First-principles data

ruthenium nickel silicide RuNi$_{3}$Si$_{4}$ (#146), neutral vacancy on the Si sublattice (VSi) (next to 6 Ni, 1 Ru and 6 Si), 32-atom cell
functional: DFT-PBEsol
near-Fermi-level density of states (DOS, window half-width ≈ 0.4 eV): 0.302 states/eV per atom

Cd$_{2}$STe (#122), neutral Cd self-interstitial ($\mathrm{Cd_{i}}$), 40-atom cell
functional: DFT-HSE06
remark: doubtful
theoretical max. energy gap near E$_{F}$: 1.014 eV
theoretical energy gap between occupied and unoccupied states: 0.705 eV

GaGeSbSe (#156), atomically thin sheet, 2 layers
functional: DFT (LDA)
remark: doubtful
electron affinity (EA): 4.56 eV

Ge$_{3}$Pt$_{5}$Si$_{2}$Ti$_{5}$ (#44)
functional: DSH
theoretical max. energy gap near E$_{F}$: 1.436 eV
theoretical energy gap between occupied and unoccupied states: 1.436 eV

Co-Al compound CoAl$_{5}$ (#140), neutral Co self-interstitial ($\mathrm{Co_{i}}$), 24-atom cell, Al-rich
functional: DFT-r2SCAN
formation enthalpy: 0.96 eV

BeAg2GeS4 (I-4)
functional: vdW-DF3-opt2
theoretical max. energy gap near E$_{F}$: 1.393 eV
theoretical energy gap between occupied and unoccupied states: 1.393 eV

GeN$_{4}$SnZn$_{2}$ (#82)
functional: DFT-HSE06
theoretical max. energy gap near E$_{F}$: 2.038 eV
theoretical energy gap between occupied and unoccupied states: 2.038 eV

GeH$_{12}$SiSr$_{2}$ (#166)
functional: PET-OMAD-S (machine-learned potential)
remark: doubtful: the cell and its end members may not have kept one structure
ΔH$_{mix}$ relative to SrGeH$_{6}$ (R$\bar{3}$m) and SrSiH$_{6}$ (R$\bar{3}$m): 1.102 meV per atom

Ag$_{2}$HgS$_{2}$Se$_{2}$Sn (#1)
functional: TPSSh
theoretical E$_{gap}$: 0.47 eV

ZrTe2 (C2/m), (001) surface, 14.5 Å film
functional: PET-MAD-S 1.6 (machine-learned potential)
surface energy σ: 0.79 J m⁻²

Mg6SSe5 (C2/m)
functional: DFT-PBEsol
bulk modulus B: 67 GPa

scandium manganese germanide ScMnGe (#129)
functional: DFT-r2SCAN
remark: doubtful
second-order elastic constant C$_{44}$: 65.20 GPa
isotropic Poisson ratio (VRH): 0.203
isotropic aggregate V$_{P}$: 5.852 km s⁻¹
isotropic aggregate V$_{S}$: 3.573 km s⁻¹
Debye temperature from elastic wave velocities: 449.4 K

Y-Sc-Pd-Zn compound YSc$_{2}$Pd$_{4}$Zn (#166), substitutional In impurity at the Zn site (InZn), 1 in 4
functional: optB88-vdW
remark: doubtful: it includes the strain energy of another functional's geometry
ΔE$_{sub}$: -0.03 eV

AsBa$_{3}$In$_{2}$P$_{3}$ (#8)
functional: SevenNet-0 (machine-learned potential)
bulk modulus B: 25 GPa

tungsten boride WB, (100)-oriented slab, about 10 Å thick, with Fe for the outermost W
functional: DFT-r2SCAN
near-Fermi-level density of states (DOS, window half-width ≈ 0.2 eV): 0.374 states/eV per atom
spin polarization near E$_{F}$: -18.42 %
maximum local spin moment: 2.501 μ_B

AuInBi (C2/m)
functional: DFT-r2SCAN
Debye temperature from elastic wave velocities: 113.2 K

wurtz-stannite Cu$_{2}$HgS$_{4}$Si, substitutional C impurity at the S site (CS) (site 1 of 3), 1 in 16
functional: DFT-HSE06
theoretical max. energy gap near E$_{F}$: 0.917 eV
theoretical energy gap between occupied and unoccupied states: 0.574 eV

V-Rh-Ga compound VRh$_{6}$Ga (#123), substitutional Ag impurity at the Rh site ($\mathrm{Ag_{Rh}}$) (next to 8 Rh and 4 V), 1 in 24
functional: DFT-PBEsol
near-Fermi-level density of states (DOS, window half-width ≈ 0.4 eV): 0.881 states/eV per atom

S$_{2}$Sb, substitutional Te impurity at the S site (TeS) (next to 1 Sb) in a sheet, 1 in 20
functional: r2SCAN+D4
remark: doubtful
E$_{vac}$ − E$_{VBM}$: 4.95 eV

Y5RhAu4 (P4/mmm), (110) surface, 9.9 Å film
functional: DFT-r2SCAN
surface energy σ: 1.06 J m⁻²

Al$_{5}$AsSb$_{4}$ (#44)
functional: PBEsol+D3(BJ)
electron effective mass m*: 0.36 m_e

barium nickel germanide BaNiGe (#129), (100) surface, 10.3 Å film
functional: DFT-r2SCAN
near-Fermi-level density of states (DOS, window half-width ≈ 0.2 eV): 0.799 states/eV per atom

hafnium titanium carbide Hf$_{5}$Ti$_{2}$C$_{7}$ (#2), substitutional Zr impurity at the Hf site (ZrHf) (site 3 of 3), 1 in 10
functional: DFT-PBEsol
near-Fermi-level density of states (DOS, window half-width ≈ 0.4 eV): 0.158 states/eV per atom

monoclinic Ba$_{2}$CuO$_{7}$Si$_{2}$, neutral vacancy on the Ba sublattice (VBa), 24-atom cell, from the pure elements
functional: DFT-PBEsol
formation enthalpy: 8.53 eV

VRuRhZn (F-43m), Mo substituting for V, 1 in 8
functional: DFT (LDA)
remark: doubtful: it includes the strain energy of another functional's geometry
ΔE$_{sub}$: 1.24 eV

zirconium tantalum silicide ZrTa$_{2}$Si$_{2}$ (#127), substitutional Hf impurity at the Zr site (HfZr), 1 in 6
functional: r2SCAN+SOC
near-Fermi-level density of states (DOS, window half-width ≈ 0.4 eV): 0.278 states/eV per atom

Cu2HgGeSSe3 (Cm), Pt substituting for Cu, 1 in 8
functional: DFT-PBEsol
ΔE$_{sub}$: 1.22 eV

magnesium lanthanum germanide Mg$_{3}$La$_{4}$Ge (#123), (110) surface, 8.3 Å film
functional: r2SCAN+SOC
theoretical E$_{gap}$: 0.00 eV

chalcopyrite As$_{2}$CdGe, substitutional Ru impurity at the Cd site (RuCd), 1 in 10
functional: PBEsol+DMFT
largest paramagnetic-state d-shell local moment at long times: 0.313 μ_B
instantaneous d-shell moment (maximum over sites): 1.425 μ_B

double perovskite CoLa$_{2}$O$_{6}$Pt, neutral vacancy on the La sublattice (VLa), 40-atom cell, from the pure elements
functional: DFT-r2SCAN
formation enthalpy: 9.97 eV

hafnium titanium niobium nitride Hf$_{2}$TiNbN$_{4}$ (#119), (100) surface, 11.0 Å film
functional: r2SCAN+SOC
near-Fermi-level density of states (DOS, window half-width ≈ 0.2 eV): 0.386 states/eV per atom

palladium nickel telluride Pd$_{2}$NiTe$_{4}$ (#12), (110) surface, 7.6 Å film
functional: BLYP
near-Fermi-level density of states (DOS, window half-width ≈ 0.2 eV): 0.485 states/eV per atom